r2SCAN predicts that Zr2Si in I4/mcm has a formation energy of -0.83 eV/atom. In the lab, it shows a formation enthalpy of -208.5 kJ/mol, or -0.7203 eV/atom (tetragonal). vdW-DF3-opt2 gives Pb5Sn5Se9S in P4/m, tetragonal a theoretical band gap of 0.00 eV. r2SCAN predicts that AgInP2O7 in P21/c has a net magnetic moment of 0.00 μB/atom. r2SCAN predicts that BiMg2VO6 in Cmcm has a formation energy of -2.48 eV/atom.